Crystal, Symmetry, Functional, E_f [eV per atom]
Sm5MgBi3, "P6_3/mcm, no. 193", GGA-PBEsol, -0.7